Simulation summary

r2SCAN predicts that V3Be2 (space group P4/mbm, #127) has a magnetic moment per atom of 0.00 μ_B/atom.
optB86b-vdW gives OH2Br2 (space group P21, #4) a magnetic moment per atom of 0.00 μ_B/atom.